* LaPdAuIn(11-20) surface (R3m), 4.7 Å thick film: optB88-vdW density of electronic states g(E) within roughly 0.2 eV on either side of the Fermi level 0.571 states/eV per atom
* NbRh, (101) film, around 11 angstroms thick, outermost niobium swapped out for vanadium: PBEsol density of electronic states g(E) within roughly 0.2 eV on either side of the Fermi level 1.014 states/eV per atom, spin polarisation near the Fermi level -1.77 %, largest on-site spin moment 1.300 Bohr magnetons
* LaRhPdSi2(100) surface (I-4m2), 6.2 Å thick film: HSE06 density of electronic states g(E) within roughly 0.2 eV on either side of the Fermi level 0.499 states/eV per atom
* ScAg8 (I4/mmm): r2SCAN+SOC density of electronic states g(E) within roughly 0.2 eV on either side of the Fermi level 0.432 states/eV per atom
* TaMo2Si6(100) surface (C2/m), 11.8 Å thick film: PBEsol density of electronic states g(E) within roughly 0.2 eV on either side of the Fermi level 0.348 states/eV per atom
* Ti3Cu4Al2(11-20) surface (P-3m1), 8.5 Å thick film: LDA density of electronic states g(E) within roughly 0.2 eV on either side of the Fermi level 0.814 states/eV per atom, spin polarisation near the Fermi level -1.35 %, largest on-site spin moment 0.755 Bohr magnetons
* Ba2YS3, (10-10) film, ≈14-Å-thick layer with the outermost Ba substituted by Sr, indices in the ordered crystal's lattice basis: HSE06 density of electronic states g(E) within roughly 0.2 eV on either side of the Fermi level 0.250 states/eV per atom
* Sc2Ti2Ge2N (I4/mmm): r2SCAN density of electronic states g(E) within roughly 0.2 eV on either side of the Fermi level 0.766 states/eV per atom